Simulation summary

Compound  Symmetry  Case  Functional  Remark  Result
LaAuZn$_2$  R3m  -  rMS-RPBEl  doubtful: it includes the strain energy of another functional's geometry  formation energy -0.5 eV per atom
ZrTiNSe  P$\bar{6}$m2  -  MACE-MPA-0 (machine-learned potential)  -  shear modulus (Hill average) 70.69 GPa; Young's modulus (Hill average) 182.0 GPa; elastic constant C11 222.3 GPa; elastic constant C12 94.52 GPa; elastic constant C13 102.0 GPa; elastic constant C33 243.9 GPa
NiCu$_3$Ag$_2$  P$\bar{3}$m1  +2% uniaxial strain along [0001], other dimensions held  optB88-vdW  -  density of states within about 0.2 eV of the Fermi level 0.485 states/eV per atom; energy relative to the unstrained cell 3.408 meV/atom; uniaxial stress, positive in tension 3.568 GPa
In$_2$SnTe$_2$S$_3$  P1  -  r2SCAN  doubtful  hole mass (harmonic mean over directions) 0.733 m_e